Within r2SCAN, Zr-site W in tetragonal YSc₂ZrSb₂ in I4mm (1 in 5) is found to have a substitution energy E_sub of 3.3 eV. Within PET-OMat-S (machine-learned potential), Si-site Fe in stannite Cu₂ZnSiTe₄ in I4̄2m (1 in 4) is found to have a substitution energy E_sub of 0.7 eV. Mg-site Ba (6-fold site) in trigonal Mg₃Nb₆O₁₁ in P3̄m1 (1 in 6) was studied in HSE06 (remark: doubtful: it includes the strain energy of another functional's geometry), where its substitution energy E_sub equals 3.2 eV. Within r²SCAN+D3(BJ), Te-site As (site 5 of 5) in rhombohedral MgCd₄Te₅ in R3m (1 in 20) (remark: doubtful: it includes the strain energy of another functional's geometry) is found to have a substitution energy E_sub of 1.8 eV. Within PBEsol, Ga substituting for Pt (next to 4 Mo and 8 W) in W3Mo3Pt2 in P4mm (1 in 8) is found to have a substitution energy E_sub of 0.5 eV. Within MACE-MPA-0 (machine-learned potential), Mn substituting for Ni in LaNi2Al5 in Immm (1 in 8) is found to have a substitution energy E_sub of 1.4 eV. Within PBEsol, Ni substituting for Mg in Mg2Sc6O in Fm-3m (1 in 8) is found to have a substitution energy E_sub of 0.1 eV. Within SevenNet-l3i5 (machine-learned potential), Ti-site K in anatase TiO₂ (1 in 10) is found to have a substitution energy E_sub of 10.4 eV. Sn-site Al in tetragonal TiV₅Sn₂ in P4̄m2 (1 in 8) was studied in optB88-vdW (remark: doubtful: it includes the strain energy of another functional's geometry), where its substitution energy E_sub equals -0.8 eV. Ti-site As in C11b Ti₂Pd (1 in 18) was studied in r²SCAN+SOC, where its substitution energy E_sub equals -0.4 eV. Ca-site Y in orthorhombic Ca₂Cu₃O₅ in Cmmm (1 in 8) was studied in r²SCAN+D3(BJ), where its substitution energy E_sub equals -2.1 eV. Fe-site Ti in naquite (FeSi) (1 in 16) was studied in PBEsol, where its substitution energy E_sub equals 0.3 eV. Si-site Ir in chalcopyrite MgSiP₂ (1 in 10) was studied in HSE06 (remark: doubtful: it includes the strain energy of another functional's geometry), where its substitution energy E_sub equals 1.8 eV. Within r²SCAN+rVV10, Rh-site Co in rhombohedral LaRhSn₂ in R3̄m (1 in 8) is found to have a substitution energy E_sub of 1.5 eV. Mg-site Zn (next to 4 Ag and 4 Mg) in cubic Mg₂LaAg in F4̄3m (1 in 16) was studied in HSE06, where its substitution energy E_sub equals 0.2 eV. Within PBEsol, Ga-site Sn (site 4 of 6) in monoclinic Ga₆N₃As₂Sb in Cm (1 in 18) is found to have a substitution energy E_sub of 0.3 eV. S-site P in orthorhombic Y₃InS in Cmcm (1 in 6) was studied in PET-MAD-S 1.6 (machine-learned potential), where its substitution energy E_sub equals 1.1 eV. Within PBEsol, Ga-site Ti in chalcopyrite AgGaSe₂ in I4̄2d (1 in 8) is found to have a substitution energy E_sub of -0.4 eV. Within PET-MAD-S 1.6 (machine-learned potential), Li-site Hg in rhombohedral LiAlPb₂O₆ in R3 (1 in 4) is found to have a substitution energy E_sub of 3.6 eV. Within MS0, N-site P (next to 2 In, 2 Sc and 2 Y) in monoclinic YSc₄In₃N₈ in C2/m (1 in 16) (remark: doubtful: it includes the strain energy of another functional's geometry) is found to have a substitution energy E_sub of 2.9 eV. Ge-site Zn in monoclinic Sr₃Ga₂GeSi in C2 (1 in 5) was studied in r²SCAN+D3(BJ) (remark: doubtful: it includes the strain energy of another functional's geometry), where its substitution energy E_sub equals 1.4 eV. Al-site Sn (site 3 of 4) in trigonal ScHf₃Al₈ in P3m1 (1 in 24) was studied in r2SCAN, where its substitution energy E_sub equals 1.0 eV. Within PET-OMat-S (machine-learned potential), Si-site Ga (site 2 of 3) in hexagonal YFe₆Si₆ in P6/mmm (1 in 18) is found to have a substitution energy E_sub of 0.4 eV. W-site Rh in monoclinic SrWO₄ in C2/c (1 in 4) was studied in PBEsol (remark: doubtful: it relaxed to a cell whose proportions differ from the given one's by over 8%), where its substitution energy E_sub equals 8.8 eV. As-site Ge (site 1 of 3) in tetragonal Ga₄AlAs₅ in I4̄m2 (1 in 15) was studied in r²SCAN+SOC (remark: doubtful: it includes the strain energy of another functional's geometry), where its substitution energy E_sub equals 1.8 eV. Se-site I (site 3 of 7) in triclinic Nb₂W₂Se₇Te in P1 (1 in 14) was studied in rVV10, where its substitution energy E_sub equals 0.1 eV. Ni-site Cu in tetragonal Sc₃NiAu₂ in P4/mmm (1 in 4) was studied in HSE06, where its substitution energy E_sub equals 0.4 eV. Within PBEsol, Bi-site Se in tetragonal SrZnBiF in P4/nmm (1 in 8) (remark: doubtful) is found to have a substitution energy E_sub of -0.9 eV. Cd-site Hg in cinnabar-phase CdTe (1 in 12) was studied in AM05 (remark: doubtful: it includes the strain energy of another functional's geometry), where its substitution energy E_sub equals 0.5 eV. Substitutional Ta in hcp Ru in P6₃/mmc (1 in 36) was studied in BEEF-vdW (remark: doubtful: it includes the strain energy of another functional's geometry), where its substitution energy E_sub equals -0.7 eV. Sb-site P (next to 1 Al and 3 In) in monoclinic InAlAsSb in Pm (1 in 6) was studied in LDA, where its substitution energy E_sub equals -0.5 eV. Within HSE06, Au substituting for V in VSe in Cmcm (1 in 16) (remark: doubtful: it includes the strain energy of another functional's geometry) is found to have a substitution energy E_sub of 4.2 eV.